formula; symmetry; system; method; remark; average electron effective mass [m_0]; measured
scandium gallium aluminum nitride (ScGa3Al2N6); P3m1; -; DFT-LDA; doubtful; 0.99; -
Cd3Zn3STe5; Cm; -1.5% (001) biaxial strain; DFT-LDA; -; 0.08; -
Rb2N2O3Se2S; Pm; -0.8% (001) biaxial strain; GGA-PBEsol; doubtful; 1.20; -
rutile TiO2; P42/mnm; -; r²SCAN; doubtful; 0.88; TiO2 (anatase, I41/amd): electron mass 1 m_e (smallest effective mass, slightly oxygen-deficient)
scandium copper gallium oxide (ScCu2GaO4); P312; -1.5% (0001) biaxial strain; GGA-PBEsol; -; 0.59; -
galena (PbS); Fm-3m; +1.6% uniaxial strain along [001]; GGA-PBE; -; 0.13; unstrained PbS (halite, Fm-3m): electron mass 0.16 m_e
PtPdSe2S2; P21/c; +0.8% (001) biaxial strain; DFT-LDA; doubtful: the k-points may have missed a band edge, or a crossing of bands; 0.68; -
aluminum iron oxide (AlFe3O6); R3; -; GGA-PBE; doubtful; 3.58; -
HfSi2N4; P21/m; -; GGA-PBE; -; 0.96; -
potassium zinc trifluoride (KZnF3); Pm-3m; constrained to the KCdF3 lattice; MS2; -; 0.43; -
hafnium titanium oxide (HfTi3O8); P2/m; -0.5% (100) biaxial strain; GFN1-xTB (tight binding); -; 1.42; -
Y2InGaO6; R3; at 12 GPa; WC; -; 0.35; -
high quartz (silicon(IV) oxide); -; -; GLLB-SC; -; 0.56; SiO2 (amorphous): electron mass 0.5 m_e (film, tunnelling effective mass, thermally grown thin oxide, Fowler-Nordheim tunnelling)
rock salt calcium monoselenide; Fm-3m; [110] axis strained uniaxially by -0.75%; GGA-PBE; doubtful; 0.40; -
cotunnite (plumbous chloride); -; +2.25% (010) biaxial strain; SCAN; doubtful; 0.93; -
MgZnCl4; P-4m2; +2% uniaxial strain along [110]; LAK; -; 0.44; -
silver aluminum gallium selenide (Ag2AlGaSe4); I-4; -; PBEsol+D3(BJ); -; 0.09; -
2H-tungsten(IV) telluride; -; -; DFT-LDA; -; 0.46; -
barium titanium tin oxide (Ba2TiSnO6); Amm2; -; GGA-PBE; -; 0.43; -
Sc2InGaO6; R3; -; DFT-LDA; -; 0.42; -
WMo3S3Se5; P3m1; -3% (0001) biaxial strain; PBE+D3(BJ); -; 0.43; -
scandium tantalum bismuth oxide (Sc2TaBiO8); I-4; constrained to the Sc2TaNbO8 lattice; GGA-PBEsol; -; 1.03; -
boron nitride (BN); P63/mmc; -1% (0001) biaxial strain; DFT-LDA; -; 0.49; -
ZnGeTi2O6; R3; (0001) in-plane biaxial strain of -3%, no out-of-plane cell relaxation; mBJ; doubtful; 2.92; -